- amorphous indium-gallium oxide (1:5 In:Ga), O atom (bonded to 3 Ga; 3.99 Å from the defect) at an O vacancy holding one H (charge +1; as H on metal; the missing O was bonded to 3 Ga; nearest metals Ga at 1.8 Å, Ga at 1.8 Å, Ga at 2.2 Å, Ga at 3.5 Å and Ga at 3.9 Å): r2SCAN (remark: such values missed their lab check; a learned potential made the glass) ¹⁷O quadrupolar coupling constant C_Q 5.03 MHz, η (EFG) 0.24
- amorphous multicomponent oxide with In, Ga and Zn cations in a mole ratio of 2:2:1, O atom (bonded to 2 In and 1 Ga at 1.82 to 2.13 Å), defect-free, melt-quenched sample 1: r2SCAN with semicore states (remark: such values missed their lab check; a learned potential made the glass) ¹⁷O quadrupolar coupling constant C_Q 5.05 MHz
- amorphous form of InGaZnO$_4$, O atom (bonded to 2 Ga and 1 Zn; 2.96 Å from the defect) at an O vacancy (charge 0; the missing O was bonded to 1 In, 1 Ga and 1 Zn; nearest metals In at 1.6 Å, Ga at 1.7 Å, Zn at 2.2 Å, Zn at 3.0 Å and Ga at 3.6 Å): LAK on r2SCAN geometries (remark: such values missed their lab check; a learned potential made the glass) ¹⁷O quadrupolar coupling constant C_Q 4.25 MHz
- amorphous In-Zn oxide (In:Zn = 1:3), O atom (bonded to 3 Zn at 1.86 to 1.96 Å), defect-free, quenched sample 4: r2SCAN with semicore states (remark: such values missed their lab check; a learned potential made the glass) ¹⁷O quadrupolar coupling constant C_Q 4.55 MHz